Simulation summary

crystal; case; theory; remark; quadrupole coupling C_Q of ¹¹⁵In [MHz]
non-crystalline In-Ga oxide of metal composition In:Ga = 1:1; In atom (bonded to 6 O at 2.12 to 2.28 Å), melt-quench model no. 6, without defects; r²SCAN with semicore states; "such values missed their lab check, which had only other elements; a learned potential made the glass"; -165